Q: What does r2SCAN+rVV10 give for a loss peak (mostly the O-H stretch of weakly hydrogen-bonded OH bonded to Si) in the infrared difference spectrum (after less before, reacting groups only, field normal to the surface, 20 cm-1 line width) of the step O-HfBr3* + H2O → O-HfBr2(OH)* + HBr (earlier: HfBr4 binds at O-H and loses Br as HBr) on α-cristobalite SiO2(101) slab bearing 4.9 single silanols (≡Si-OH) per square nanometer of surface (1.6 nm² cell) (remark: such values missed their lab check in r2SCAN+rVV10; the product may have lower forms)?
A: The ν̃_harm is 3757 cm⁻¹.